{"formula": "alpha-germanium", "case": "carbon–fluorine defect pair (C_Ge–F_i), at the measured lattice, charge +1", "xc": "DFT (r2SCAN)", "Bader charge of Ge (one atom 1.3 Å from the defect's centre) [e]": 0.77, "Bader charge of Ge (mean over 2 atoms 2.5 Å from the defect's centre) [e]": 0.34, "Bader charge of Ge (one atom 3.3 Å from the defect's centre, the lower in value of 2 sorts there) [e]": 0.32, "Bader charge of Ge (one atom 3.3 Å from the defect's centre, the higher in value of 2 sorts there) [e]": 0.38, "Bader charge of Ge (mean over 2 atoms 3.4 Å from the defect's centre) [e]": -0.02, "Bader charge of Ge (mean over 2 atoms 3.5 Å from the defect's centre) [e]": 0.01}